crystal; symmetry; system; method; result
cubic boron arsenide; -; -1.5% [001] uniaxial strain; PBEsol+D3; lowest optical phonon at the zone centre (negative if imaginary) 706.5 cm⁻¹
Sc2Ag4Cu2B; I4/mmm, No. 139; in the unit cell of Sc2Rh4Cu2B; hybrid DFT (HSE06); computed band gap 0.0 eV